The neutral point defect Cd_i in Cd1 Ge1 In2 N4 (I-42m) (32-atom host supercell) was studied in PBEsol, where its calculated HOMO-LUMO gap equals 0.000 eV.

The neutral point defect V_Zr in Se2 Si2 Ti1 Zr1 (P4mm) (48-atom host supercell) was studied in LDA, where its calculated HOMO-LUMO gap equals 0.000 eV.

Ga4Al2N3P3 (R3) was studied in HSE06, where its calculated HOMO-LUMO gap equals 0.023 eV.

The point defect Fe_Sn in stannite-type Cu2CdSnSe4 (substituted fraction x = 1/4) was studied in PBEsol (remark: doubtful: the moment doesn't fit the electron count, so bands are partly filled on this k-mesh), where its calculated HOMO-LUMO gap equals 0.000 eV.